Simulation summary

We ran DD-r2SCAN on Mg on Si's site in 4H-SiC [P63mc] (in its lowest form at each charge) (remark: not checked against measurements) and found that its lowest of the three principal elastic dipole components, charge -1, Fermi level pinned to the VBM (positive = lattice dilation) is 6.8 eV, its intermediate principal value of the force dipole tensor (elastic dipole, positive for dilation of the crystal) in the -1 charge state, E$_{F}$ at the valence band top is 12.5 eV and its maximum eigenvalue of the elastic dipole tensor P$_{ij}$ for q = -1 and E$_{F}$ = E$_{VBM}$ (positive = expansive) is 14.8 eV.
We ran DD-r2SCAN on a H interstitial neighboring a N substitutional on O in monoclinic hafnium oxide [No. 14] (lowest-energy configuration for each charge state) (remark: not checked against measurements) and found that its lowest of the three principal elastic dipole components, charge +2, Fermi level pinned to the VBM (positive = lattice dilation) is -0.9 eV, its intermediate principal value of the force dipole tensor (elastic dipole, positive for dilation of the crystal) in the +2 charge state, E$_{F}$ at the valence band top is 5.5 eV and its maximum eigenvalue of the elastic dipole tensor P$_{ij}$ for q = +2 and E$_{F}$ = E$_{VBM}$ (positive = expansive) is 9.5 eV.